DFT results

Task: estimate the GGA-PBEsol result for trigonal InAl₃Sb₂P₂ (#156) (+1% uniaxial strain along [1-100]).
Answer: strain energy per atom 0.701 meV/atom and uniaxial tensile stress (negative in compression) 0.871 GPa

Q: What does vdW-DF3-opt2 give for h-BN (+1.5% shear strain between [1-100] and [0001])?
A: The strain energy per atom is 0.037 meV/atom and the shearing stress is 0.088 GPa.